Relaxed structures from a DFT study of these cases:
- Sc in place of one Cu atom in the top plane of the Cu(110) surface
- Sc in place of one Cu atom 1.2 Å below the Cu(110) surface
- Sc in place of one Cu atom 2.5 Å below the Cu(110) surface
- Sc in place of one Cu atom 3.7 Å below the Cu(110) surface

They can include metastable forms, forms that only their symmetry keeps from distorting, and reference structures, such as a clean host or a free molecule. Many lattices were held, and may come from another functional. Learned potentials proposed many of the starting structures, and made any amorphous part.

A slab (53 Cu and 1 Sc atoms), relaxed in rev-vdW-DF2 with the first 18 atoms held:
54
Lattice="7.6515 0 0 -2.5505 7.2139 0 0 0 23.7" pbc="T T F"
Cu 0 0 5.5
Cu 3.401 1.202 5.5
Cu -0.85 2.405 5.5
Cu 2.551 3.607 5.5
Cu -1.7 4.809 5.5
Cu 1.7 6.012 5.5
Cu 5.526 0.601 6.775
Cu 1.275 1.803 6.775
Cu 4.676 3.006 6.775
Cu 0.425 4.208 6.775
Cu 3.826 5.41 6.775
Cu -0.425 6.613 6.775
Cu 0 0 8.05
Cu 3.401 1.202 8.05
Cu -0.85 2.405 8.05
Cu 2.551 3.607 8.05
Cu -1.7 4.809 8.05
Cu 1.7 6.012 8.05
Cu 5.529 0.602 9.331
Cu 1.276 1.804 9.326
Cu 4.676 3.005 9.325
Cu 0.425 4.209 9.325
Cu 3.825 5.409 9.326
Cu -0.428 6.611 9.331
Cu 0 0 10.608
Cu 3.4 1.203 10.601
Cu 6.799 2.406 10.598
Cu 2.551 3.607 10.6
Cu -1.698 4.807 10.598
Cu 1.702 6.01 10.601
Cu 5.529 0.601 11.886
Cu 1.263 1.794 11.881
Cu 4.674 3.001 11.882
Cu 0.428 4.211 11.882
Cu 3.839 5.418 11.881
Cu -0.428 6.611 11.886
Cu 3.384 1.197 13.139
Cu -0.847 2.402 13.134
Cu 2.551 3.606 13.127
Cu 5.949 4.809 13.134
Cu 1.719 6.015 13.139
Cu -2.55 7.213 13.214
Cu 5.519 0.616 14.479
Cu 1.275 1.812 14.479
Cu 4.647 2.99 14.454
Cu 0.455 4.221 14.454
Cu 3.827 5.4 14.48
Cu -0.417 6.596 14.477
Cu 3.371 1.185 15.639
Cu -0.866 2.457 15.597
Cu 2.551 3.606 15.635
Cu 5.969 4.754 15.597
Cu 1.73 6.027 15.639
Sc -2.549 7.213 16

A slab (53 Cu and 1 Sc atoms), relaxed in rev-vdW-DF2 with the first 18 atoms held:
54
Lattice="7.6515 0 0 -2.5505 7.2139 0 0 0 23.7" pbc="T T F"
Cu 0 0 5.5
Cu 3.401 1.202 5.5
Cu -0.85 2.405 5.5
Cu 2.551 3.607 5.5
Cu -1.7 4.809 5.5
Cu 1.7 6.012 5.5
Cu 5.526 0.601 6.775
Cu 1.275 1.803 6.775
Cu 4.676 3.006 6.775
Cu 0.425 4.208 6.775
Cu 3.826 5.41 6.775
Cu -0.425 6.613 6.775
Cu 0 0 8.05
Cu 3.401 1.202 8.05
Cu -0.85 2.405 8.05
Cu 2.551 3.607 8.05
Cu -1.7 4.809 8.05
Cu 1.7 6.012 8.05
Cu 5.526 0.602 9.329
Cu 1.279 1.801 9.335
Cu 4.677 3.008 9.334
Cu 0.425 4.209 9.329
Cu 3.825 5.408 9.334
Cu -0.429 6.615 9.335
Cu 0.005 0.001 10.614
Cu 3.395 1.201 10.614
Cu -0.834 2.409 10.601
Cu 2.546 3.604 10.614
Cu -1.697 4.812 10.614
Cu 1.684 6.009 10.601
Cu 5.526 0.602 11.86
Cu 1.278 1.808 11.924
Cu 4.693 3.003 11.881
Cu 0.425 4.209 11.919
Cu 3.808 5.413 11.881
Cu -0.429 6.608 11.924
Cu 0.016 0.005 13.166
Cu 3.383 1.199 13.166
Cu -0.825 2.389 13.162
Cu 2.561 3.587 13.177
Cu 5.94 4.832 13.178
Cu 1.676 6.029 13.161
Cu 5.525 0.603 14.38
Cu 4.716 2.995 14.411
Cu 3.784 5.423 14.413
Cu 1.29 1.774 14.603
Cu -0.441 6.645 14.604
Sc 0.426 4.21 14.771
Cu 3.477 1.23 15.666
Cu 5.023 7.191 15.666
Cu 6.608 2.277 15.788
Cu 2.796 3.636 15.782
Cu 5.705 4.782 15.78
Cu 1.892 6.143 15.789

A slab (53 Cu and 1 Sc atoms), relaxed in rev-vdW-DF2 with the first 18 atoms held:
54
Lattice="7.6515 0 0 -2.5505 7.2139 0 0 0 23.7" pbc="T T F"
Cu 0 0 5.5
Cu 3.401 1.202 5.5
Cu -0.85 2.405 5.5
Cu 2.551 3.607 5.5
Cu -1.7 4.809 5.5
Cu 1.7 6.012 5.5
Cu 5.526 0.601 6.775
Cu 1.275 1.803 6.775
Cu 4.676 3.006 6.775
Cu 0.425 4.208 6.775
Cu 3.826 5.41 6.775
Cu -0.425 6.613 6.775
Cu 0 0 8.05
Cu 3.401 1.202 8.05
Cu -0.85 2.405 8.05
Cu 2.551 3.607 8.05
Cu -1.7 4.809 8.05
Cu 1.7 6.012 8.05
Cu 5.521 0.604 9.329
Cu 1.262 1.802 9.317
Cu 4.682 3.005 9.339
Cu 0.419 4.208 9.34
Cu 3.839 5.411 9.317
Cu -0.42 6.609 9.329
Cu 0 0 10.582
Cu 3.38 1.208 10.595
Cu -0.847 2.396 10.636
Cu 2.551 3.607 10.582
Cu -1.704 4.817 10.636
Cu 1.722 6.005 10.595
Cu 5.462 0.614 11.884
Cu 1.31 1.853 11.88
Cu 4.651 2.993 11.909
Cu 0.45 4.219 11.909
Cu 3.791 5.36 11.881
Cu -0.36 6.598 11.882
Cu 3.37 1.195 13.206
Cu 6.782 2.446 13.173
Cu 2.55 3.606 13.209
Cu -1.679 4.766 13.172
Cu 1.728 6.017 13.206
Sc 0.003 -0.001 13.254
Cu 4.652 2.994 14.526
Cu 0.449 4.219 14.53
Cu 5.449 0.606 14.583
Cu 1.318 1.852 14.579
Cu 3.783 5.361 14.573
Cu -0.347 6.607 14.589
Cu 6.804 2.389 15.635
Cu -1.706 4.824 15.635
Cu 3.385 1.218 15.753
Cu 2.552 3.608 15.766
Cu 1.721 5.997 15.753
Cu 5.098 7.213 15.794

A slab (53 Cu and 1 Sc atoms), relaxed in rev-vdW-DF2 with the first 18 atoms held:
54
Lattice="7.6515 0 0 -2.5505 7.2139 0 0 0 23.7" pbc="T T F"
Cu 0 0 5.5
Cu 3.401 1.202 5.5
Cu -0.85 2.405 5.5
Cu 2.551 3.607 5.5
Cu -1.7 4.809 5.5
Cu 1.7 6.012 5.5
Cu 5.526 0.601 6.775
Cu 1.275 1.803 6.775
Cu 4.676 3.006 6.775
Cu 0.425 4.208 6.775
Cu 3.826 5.41 6.775
Cu -0.425 6.613 6.775
Cu 0 0 8.05
Cu 3.401 1.202 8.05
Cu -0.85 2.405 8.05
Cu 2.551 3.607 8.05
Cu -1.7 4.809 8.05
Cu 1.7 6.012 8.05
Cu 5.545 0.595 9.322
Cu 1.275 1.803 9.304
Cu 4.658 3.012 9.323
Cu 3.826 5.41 9.313
Cu 0.427 4.202 9.359
Cu -0.427 6.619 9.359
Cu 3.463 1.185 10.61
Cu 6.74 2.421 10.61
Cu 2.576 3.655 10.607
Cu 5.935 4.8 10.633
Cu 1.717 6.02 10.633
Cu 5.076 7.165 10.607
Cu 5.56 0.608 11.935
Cu 4.642 2.999 11.936
Cu 0.408 4.248 11.932
Cu 3.826 5.41 11.935
Cu -0.407 6.571 11.931
Sc 1.277 1.802 11.976
Cu 5.922 4.794 13.215
Cu 1.73 6.026 13.215
Cu 3.492 1.194 13.271
Cu 6.711 2.412 13.271
Cu 2.607 3.669 13.281
Cu 5.045 7.151 13.28
Cu 0.431 4.183 14.495
Cu -0.431 6.639 14.495
Cu 5.55 0.587 14.626
Cu 4.653 3.02 14.626
Cu 3.826 5.411 14.641
Cu 1.275 1.804 14.654
Cu 3.405 1.189 15.748
Cu -0.854 2.419 15.748
Cu -1.639 4.83 15.701
Cu 1.639 5.991 15.701
Cu 2.513 3.613 15.775
Cu -2.513 7.208 15.775
